First-principles data

At the DFT-LDA level, CoGaTi₂(110) surface (P4/mmm) (9.8-Å-thick slab) shows a density of states within about 0.2 eV of the Fermi energy of 1.117 states/eV per atom. At the DFT (r2SCAN) level, a slab model of the (100) surface of Mg₂ScSn₃ (approximately 9 Å in thickness, {110}-oriented in the parent tetragonal frame, indium in place of the outermost magnesium) shows a density of states within about 0.2 eV of the Fermi energy of 0.489 states/eV per atom. At the r2SCAN-L level, Cu₅Ge (Cmmm) shows a density of states within about 0.2 eV of the Fermi energy of 0.306 states/eV per atom. At the HISS level, GeRuSc₂Si(010) surface (C2/m) (8.1-Å-thick slab) shows a density of states within about 0.2 eV of the Fermi energy of 0.598 states/eV per atom. At the DFT (r2SCAN) level, a slab model of the (101̄1) surface of B₂V (roughly 8 Å in thickness, outermost V sites occupied by Ti) shows a density of states within about 0.2 eV of the Fermi energy of 0.267 states/eV per atom. At the r2SCAN+SOC level, LuPb₂(101) surface (I4/mmm) (10.9-Å-thick slab) (remark: doubtful) shows a density of states within about 0.2 eV of the Fermi energy of 0.832 states/eV per atom. At the hybrid DFT (HSE06) level, HfRuSb (F-43m) shows a density of states within about 0.2 eV of the Fermi energy of 0.946 states/eV per atom and a ⟨vF⟩ of 3.758 10⁵ m/s. At the DFT (PBEsol) level, the (100) surface of Cu8Se (I4/mmm) (11.7 Å film) (remark: doubtful) shows a density of states within about 0.2 eV of the Fermi energy of 0.278 states/eV per atom. At the vdW-DF2 level, FePdPt₄(110) surface (P4/mmm) (7.7-Å-thick slab) shows a density of states within about 0.2 eV of the Fermi energy of 1.232 states/eV per atom, a degree of spin polarisation around EF of -4.66 % and a maximum local spin moment of 3.229 Bohr magnetons. According to SG4, Mg₂Ru₂Sn(100) surface (P4/mbm) (9.9-Å-thick slab) has a density of states within about 0.2 eV of the Fermi energy of 0.958 states/eV per atom. At the DFT (PBEsol) level, the (100) surface of LaFeCoB2 (I-4m2) (7.3 Å film) shows a density of states within about 0.2 eV of the Fermi energy of 0.701 states/eV per atom. At the r2SCAN+SOC level, the (001) surface of SrPt4Ga2 (P42/mnm) (4.0 Å film) shows a density of states within about 0.2 eV of the Fermi energy of 0.546 states/eV per atom. At the hybrid DFT (HSE06) level, Au₅GaSc₆(010) surface (Cmmm) (21.4-Å-thick slab) (remark: doubtful) shows a density of states within about 0.2 eV of the Fermi energy of 0.453 states/eV per atom. According to DFT (r2SCAN), a (010) film of Zr2PtGe (about 8 Å thick (on the ordered crystal's own axes), with Ag for the outermost Pt) has a density of states within about 0.2 eV of the Fermi energy of 0.902 states/eV per atom. According to optB86b-vdW, PdRhYZn (F4̄3m) has a density of states within about 0.2 eV of the Fermi energy of 0.527 states/eV per atom and a ⟨vF⟩ of 4.316 10⁵ m/s. According to BEEF-vdW, BaIrRhSi₂(100) surface (I4̄m2) (4.1-Å-thick slab) has a density of states within about 0.2 eV of the Fermi energy of 0.517 states/eV per atom. According to DFT (PBEsol), the (100) surface of TaW3Mo4 (Immm) (7.9 Å film) has a density of states within about 0.2 eV of the Fermi energy of 0.940 states/eV per atom. According to BEEF-vdW, Mo₂N₄NbTi (P6̄m2) has a density of states within about 0.2 eV of the Fermi energy of 0.426 states/eV per atom. According to DFT (r2SCAN), Al₂CGa(101̄0) surface (P6₃/mmc) (7.9-Å-thick slab) has a density of states within about 0.2 eV of the Fermi energy of 0.102 states/eV per atom. At the r2SCAN+D3(BJ)-ATM level, a freestanding sheet of NbS₅V (P2₁/m) (1L nanosheet) shows a density of states within about 0.2 eV of the Fermi energy of 0.361 states/eV per atom. At the optB86b-vdW level, BaP₂Zr (R3̄m) shows a density of states within about 0.2 eV of the Fermi energy of 0.182 states/eV per atom and a ⟨vF⟩ of 5.027 10⁵ m/s. At the vdW-DF2 level, C₆Mo₂Ti₃W(110) surface (C2/m) (8.6-Å-thick slab) shows a density of states within about 0.2 eV of the Fermi energy of 0.449 states/eV per atom. According to DFT-LDA, Ga₃Mg(111) surface (Pm3̄m) (11.9-Å-thick slab) has a density of states within about 0.2 eV of the Fermi energy of 0.374 states/eV per atom. At the vdW-DF-C09 level, AlCuTi(112̄0) surface (P6̄m2) (8.4-Å-thick slab) shows a density of states within about 0.2 eV of the Fermi energy of 1.028 states/eV per atom. At the DFT (r2SCAN) level, TaNbGe4 (C2/m) shows a density of states within about 0.2 eV of the Fermi energy of 0.272 states/eV per atom. At the optB86b-vdW level, Hf₃Te(110) surface (I4̄) (7.9-Å-thick slab) shows a density of states within about 0.2 eV of the Fermi energy of 0.908 states/eV per atom. At the DFT (r2SCAN) level, Co₃Ni₂Ru₂(112̄0) surface (R3m) (5.1-Å-thick slab) shows a density of states within about 0.2 eV of the Fermi energy of 1.073 states/eV per atom, a degree of spin polarisation around EF of -21.00 % and a maximum local spin moment of 2.124 Bohr magnetons. At the DFT (PBEsol) level, Hf₅N₄(101̄1) surface (R3̄m) (11.0-Å-thick slab) (remark: doubtful: the cells may differ in a second way, such as a distortion that only some of them made, so their differences needn't come from the stated change) shows a density of states within about 0.2 eV of the Fermi energy of 0.476 states/eV per atom. At the GAM level, AgNi₃SbSn₂(010) surface (Cm) (10.3-Å-thick slab) shows a density of states within about 0.2 eV of the Fermi energy of 0.602 states/eV per atom. According to hybrid DFT (HSE06), CuFePd₃ (Cmcm) has a density of states within about 0.2 eV of the Fermi energy of 0.303 states/eV per atom, a degree of spin polarisation around EF of -31.22 % and a maximum local spin moment of 3.762 Bohr magnetons. According to hybrid DFT (HSE06), Ni₂SnZr(101̄0) surface (P6₃/mmc) (11.0-Å-thick slab) has a density of states within about 0.2 eV of the Fermi energy of 0.500 states/eV per atom. At the v2-sregTM level, a slab model of the (0001) surface of Ti₂W₃ (~9 Å slab cut parallel to {111} of the cubic parent structure, with Ta occupying the outermost Ti sites) shows a density of states within about 0.2 eV of the Fermi energy of 0.768 states/eV per atom.